We ran HSE06@PBE on SrCaSn (space group Pnma) and found that its computed band gap is 0.65 eV.